DFT results

We ran PET-MAD-S 1.6+D3(BJ) (machine-learned potential) on AlBiV2O8 [#2] and found that its bulk elastic modulus is 92 GPa. We ran PET-MAD-S 1.6 (machine-learned potential) on BaMg5Ga2 [#71] and found that its bulk elastic modulus is 37 GPa. We ran PET-OMAD-S (machine-learned potential) on CuAgHgSnS2Se2 [P1] and found that its bulk elastic modulus is 57 GPa. We ran PET-OMAD-S (machine-learned potential) on In4AlP2As3 [Cm] and found that its bulk elastic modulus is 61 GPa. We ran PET-OMat-S (machine-learned potential) on Hf2TiVMo8 [P-4m2] and found that its bulk elastic modulus is 199 GPa. We ran DFT-PBEsol on Ca3CuIn3Si2 [#189] and found that its bulk elastic modulus is 60 GPa. When HfTa2MoC4 [#119] is calculated with DFT-PBEsol, the bulk elastic modulus is 321 GPa. We ran PET-MAD-S 1.6 (machine-learned potential) on Ta4Ir [I4/m] and found that its bulk elastic modulus is 168 GPa. We ran PET-MAD-S 1.6+D3(BJ) (machine-learned potential) on Hf2ZrPt2Se10 [#8] and found that its bulk elastic modulus is 28 GPa. When Zr3RhN [Cmcm] is calculated with PET-MAD-S 1.6 (machine-learned potential), the bulk elastic modulus is 150 GPa. We ran DFT-PBEsol on KNaTa2S6 [Cm] and found that its bulk elastic modulus is 36 GPa. When Pd8AuSn2 [#71] is calculated with DFT-PBEsol, the bulk elastic modulus is 164 GPa. We ran MACE-MPA-0 (machine-learned potential) on PdAuSb2 [#164] and found that its bulk elastic modulus is 85 GPa. When Hf4Zn2In5 [P2/m] is calculated with PET-OMat-S (machine-learned potential), the bulk elastic modulus is 91 GPa. When W3PN2 [#155] is calculated with DFT-PBEsol, the bulk elastic modulus is 273 GPa. We ran PET-MAD-S 1.6 (machine-learned potential) on V2Pd2C [R-3m] and found that its bulk elastic modulus is 184 GPa.